- Ru6CoV5 (space group #65): r²SCAN V 3d PDOS at E_F (states/eV/V atom) 0.98, Co 3d PDOS at E_F (states/eV/Co atom) 0.89, Ru 4d PDOS at E_F (states/eV/Ru atom) 0.43
- Sr2CdTeO6 (space group P21/c): r²SCAN Cd 4d electron count per atom (filled states) 9.9, centroid of the occupied Cd 4d PDOS (E_VBM = 0) -6.25 eV, Te 5s electron count per atom (filled states) 0.7, centroid of the occupied Te 5s PDOS (E_VBM = 0) -9.03 eV, Te 5p electron count per atom (filled states) 1.2, centroid of the occupied Te 5p PDOS (E_VBM = 0) -4.80 eV
- BiTi2S (space group #160): r²SCAN unsigned quadrupole coupling constant (QCC) of S 2.07 MHz, highest NQR transition frequency for S 1.04 MHz
- SnGaPt5 (space group #123): r²SCAN optical dielectric constant (real part, 633 nm) -4.6, Im(ε) at 633 nm 29